DFT results

We ran r2SCAN+rVV10 on triclinic Cd4AlCrOB4F27 (No. 1) and found that its volume is 11.7 Å³ per atom. When CaW6O12 (R-3) is calculated with r2SCAN meta-GGA, the volume is 12.5 Å³ per atom. When hexagonal TiCl2 (No. 194) is calculated with r2SCAN+D4, the volume is 19.8 Å³ per atom. When hexagonal GdCsO2 (No. 194) is calculated with r2SCAN meta-GGA, the volume is 19.1 Å³ per atom. We ran r2SCAN meta-GGA on orthorhombic CaB5C2N2H3 (No. 36) and found that its volume is 9.0 Å³ per atom. We ran r2SCAN meta-GGA on trigonal ZrCe2N3 (No. 164) and found that its volume is 14.6 Å³ per atom. We ran r2SCAN+rVV10 on cubic ordered Mg0.5Hg0.5In2Se4 (No. 216) and found that its volume is 26.1 Å³ per atom. We ran r2SCAN meta-GGA on triclinic ordered CdSn0.25Ge0.75N2 (No. 1) and found that its volume is 13.7 Å³ per atom.